amorphous In-Ga-Zn oxide (In:Ga:Zn = 1:3:2), O atom (bonded to 2 In, 1 Ga and 1 Zn; to 2 In and 1 Ga without the defect; 3.07 Å from the defect) at an O vacancy (charge 0; the missing O was bonded to 1 In, 1 Ga and 2 Zn; nearest metals In at 1.5 Å, Zn at 1.8 Å, Ga at 2.0 Å, Zn at 2.5 Å and Ga at 3.6 Å) by HSE06 on r2SCAN geometries (remark: such values missed their lab check; a learned potential made the glass) → C_Q (e²qQ/h) of ¹⁷O 2.68 MHz